Computed values

crystal & symmetry & method & result \\
\hline
tetragonal LiSc₂Cd₄Al & P4/mmm & r²SCAN & electrical resistivity of a square nanowire 8 nm wide at 300 K (r2SCAN) 24.7 μΩ-cm \\
trigonal Li₃LaSb₂ & P3̄m1 & r²SCAN & net magnetic moment μ 0.00 μB per atom \\
orthorhombic CsNaPdP₂ & Cmcm & HSE & theoretical minimum direct energy gap 1.40 eV \\
monoclinic KSi₂N₃ & C2/c & HSE & net magnetic moment μ 0.00 μB per atom \\
cubic LiSmHoAl & F4̄3m & PBEsol, fully quasi-harmonic & average linear CTE at 300 K from full quasi-harmonic PBEsol calculations 11.7 10⁻⁶/K \\
MgCd5Zn2 & Amm2 & r²SCAN & width of the photon-energy interval showing hyperbolic behaviour 0.00 eV; CIE 1976 a,b chroma 1; CIELAB L* 95; a* (+ red, − green) 0.00; CIE b* -1; minimum ħω_p over polarizations 6.42 eV \\
Li2Hg2AlP3 & Imm2 & r²SCAN & conduction-band density of states effective mass 0.10 mₑ; effective electron mass mn* in the direction of lowest mass 0.09 mₑ; heaviest principal electron mass 0.13 mₑ; interband spacing to the next-higher band at the electron band edge 1.36 eV; valence-band DOS effective mass 0.47 mₑ; minimum eigenvalue of the hole effective-mass tensor 0.13 mₑ \\
monoclinic HgPt₄S₅ & C2/c & r2SCAN+rVV10 & theoretical minimum direct energy gap 1.18 eV \\
trigonal MnNiAs₂ & P3̄m1 & GGA-PBE & E_form -0.25 eV atom⁻¹ \\
cubic Na₃VO₄ & P2₁3 & a learned potential, harmonic, on a structure that the potential relaxed and DFT didn't & lowest Γ-point optical phonon frequency from a machine-learned potential (negative if imaginary) -74 cm⁻¹; ω_max(Γ) (MLIP, no LO-TO splitting) 920 cm⁻¹; minimum phonon frequency over cell-doubling q-points with a machine-learned interatomic potential (negative values denote imaginary frequencies) -83 cm⁻¹; imaginary soft-mode frequency from an ML potential (most negative value, 0 if none) -83 cm⁻¹; MLIP maximum phonon frequency 951 cm⁻¹ \\
tetragonal CuAlGe₂As₄ & I4̄ & HSE & E_form -0.21 eV atom⁻¹ \\
rhombohedral Zr₄P₃Te₂ & R3̄m & r2SCAN+rVV10, from the Fermi surface & mean plasma energy ħω_p 3.30 eV \\
monoclinic LiTaOF₄ & C2 & at 0 K, r2SCAN & maximum clamped Pockels coefficient r^S 56.45 pm/V; clamped (n³r)_max 334.9 pm/V; maximum ratio of clamped n³r to the dielectric constant in the field direction 14.66 pm/V \\
Rb2LiAlF6 & I4/mmm & r²SCAN & volume per atom 13.2 Å^3/atom \\
Ba2LuIrO6 & Fm-3m & r²SCAN & minimum ħω_p over polarizations 1.89 eV; fraction of incident solar radiation absorbed by a flat surface 78 %; luminous transmittance in daylight (200 nm film) 19 % \\
tetragonal Nb₄N₅ & I4/m & r2SCAN, from the optical spectrum & Drude plasma frequency 5.05 eV \\
orthorhombic RuOsGe₃ & Pnc2 & r²SCAN & high-frequency dielectric constant 21.58 \\
hexagonal SrIn₂ & P6₃/mmc & r²SCAN & fraction of incident solar radiation absorbed by a flat surface 40 %; −ε1/ε2 at 555 nm 0.51; reflectance (555 nm) 69 %; luminous transmittance in daylight (10 nm film) 14 %; reflectance difference between polarizations at 555 nm 12 points; Ep,mid/Ep,max of the three principal plasma energies 1 \\
TlFeO2 & I-42d & r²SCAN & net magnetic moment μ 0.00 μB per atom \\
tetragonal LiGaCl₄ & I4̄ & G0W0 with spin-orbit coupling & theoretical band gap 8.02 eV \\
tetragonal LaRuRhSi₂ & I4̄m2 & GGA-PBEsol & minimum eigenvalue of the electron-phonon resistivity tensor ρe-ph at 300 K 10.72 μΩ-cm; resistivity anisotropy ρ_max/ρ_min 3.06; phonon-limited electrical resistivity at 77 K from the Ziman formula 2.74 μΩ-cm; phonon-limited TCR at 300 K 0.38 % per K; electron momentum relaxation time at 300 K (Drude model) 13.4 fs; DFT-PBEsol intraband plasma frequency 4.33 eV \\
monoclinic RbGeBrCl₂ & P2₁/m & r2SCAN+rVV10 & net magnetic moment μ 0.00 μB per atom \\
trigonal LuCdCCl & P3̄m1 & r2SCAN+D4 & theoretical band gap 1.66 eV \\
rhombohedral LiPd₂Al₄ & R3̄m & r²SCAN & E_form -0.67 eV atom⁻¹ \\
tetragonal Cd₂SiO₄ & I4̄2m & r²SCAN & density 4.91 g cm⁻³; energy above the lowest-energy combination of other phases 44 meV/atom; cohesive energy per atom 4.60 eV atom⁻¹ \\
wurtz-stannite Li₂CdSiS₄ & - & r²SCAN & net magnetic moment μ 0.00 μB per atom \\
hexagonal KRh₆Sb₄ & P6̄m2 & GGA-PBEsol & λep⟨(ħω)²⟩ 101 meV²; logarithmically averaged phonon energy ħω_log 14.6 meV \\
cubic SrPdCl₆ & F4̄3m & r2SCAN+rVV10 & density 3.29 g cm⁻³; energy above the lowest-energy combination of other phases 65 meV/atom; cohesive energy per atom 3.21 eV atom⁻¹ \\
tetragonal PdAg₂Au & P4/mmm & GGA-PBE & E_form -0.09 eV atom⁻¹ \\
hexagonal BaCuP & P6̄m2 & r2SCAN+rVV10 & net magnetic moment μ 0.00 μB per atom \\
trigonal Ca₂PtTe₂Cl₄ & P3̄m1 & r2SCAN, averaged at 300 K & average hole effective mass 1.21 mₑ \\
tetragonal ThSiO₄ & I4₁/amd & r²SCAN & average sound velocity vm 3.27 km s⁻¹; fastest elastic wave speed in any crystal direction 7.77 km s⁻¹; minimum sound velocity over all directions 1.50 km s⁻¹; Zac (polycrystalline) 41.4 MRayl; Cahill's glass limit of the phonon thermal conductivity at 300 K 1.03 W/(m·K) \\